Q: What does r2SCAN molecular dynamics give for the recoil ejection of MoBr from the surface of clean Mo(110) surface after addition of 4.8 Br/nm² (MoBr kicked as a unit along the outward surface normal, shared ligands included, bound by 10 Mo-Mo and 2 Br-Mo bonds, Mo 2.13 Å below the topmost atom, 0.84 nm² supercell, T = 0 K, one 9.63 eV recoil trajectory)?
A: The maximum restoring force on MoBr is 3.31 eV/Å, the increase in MoBr height at maximum force F_max is 0.520 Å, the ejection angle from the surface normal as the MoBr clears the surface is 29 degrees, the translational kinetic energy of MoBr parallel to the surface at the moment of escape is 0.04 eV, the kinetic energy of MoBr in its center-of-mass frame as it clears the surface is 0.48 eV and the slab kinetic energy as MoBr clears the surface is 0.59 eV.